DFT results

BLYP run on Pd2GeAl [C222, orthorhombic] (remark: doubtful: it includes the strain energy of another functional's geometry) finished: heat of formation = -0.26 eV/atom
PBE run on TaNbSb2 [Cm] finished: heat of formation = 0.00 eV/atom